DFT-r2SCAN run on BaNiGe2 [Cmcm] finished: lowest zone-centre optic mode frequency (negative when imaginary) = 71.76 cm-1